Computed values

monoclinic ZrO2, Cr atom occupying a Zr lattice site (Cr_Zr), charge 0, spin 1, about C1 symmetry, nucleus: O with 1 Cr at 1.79 Å and 2 Zr at 2.25 to 2.27 Å, 1.79 Å from the atom with the most spin; r2SCAN on HSE06 geometries (remark: in a test radical the isotropic part was over 25% off the all-electron value); isotropic ¹⁷O hyperfine coupling a 5.38 MHz; axial ¹⁷O hyperfine coupling b (A∥ = a + 2b) -7.11 MHz
baddeleyite-type HfO2, Ta–N complex (Ta_Hf–N_O), charge +1, spin 1/2, on the O site with 3 Hf at a mean 2.08 Å, about C1 symmetry, nucleus: O with 1 Ta at 1.94 Å and 2 Hf at 2.14 to 2.22 Å, 2.66 Å from the atom with the most spin; DD-PBE0 on HSE06 geometries (remark: this charge is never the stable one); isotropic ¹⁷O hyperfine coupling a -14.4 MHz; axial ¹⁷O hyperfine coupling b (A∥ = a + 2b) -10.2 MHz; quadrupole coupling eQVzz/h of ¹⁷O -1.48 MHz; net spin on the atom (in its Voronoi cell) 0.060 electrons
α-Al2O3 (R-3c), C on Al's site next to Mg on Al's site, charge -1, spin 1/2, about C1 symmetry, nucleus: O with 1 C at 1.40 Å and 3 Al at 1.93 to 2.23 Å, 1.4 Å from the atom with the most spin; DFT-HSE06; isotropic ¹⁷O hyperfine coupling a -36.3 MHz; axial ¹⁷O hyperfine coupling b (A∥ = a + 2b) -12.1 MHz; quadrupole coupling eQVzz/h of ¹⁷O -9.42 MHz; field-gradient asymmetry η 0.24; net spin on the atom (in its Voronoi cell) 0.061 electrons; net s spin on the atom (in its PAW sphere) 0.004 electrons
rutile GeO2 (P42/mnm), As on Ge's site next to a vacancy of Ge, charge -2, spin 1/2, about C1 symmetry, nucleus: O with 2 Ge at 1.77 Å, 2.79 Å from the atom with the most spin; PBEsol on HSE06 geometries; isotropic ¹⁷O hyperfine coupling a -5.58 MHz; axial ¹⁷O hyperfine coupling b (A∥ = a + 2b) -8.71 MHz; net spin on the atom (in its Voronoi cell) 0.057 electrons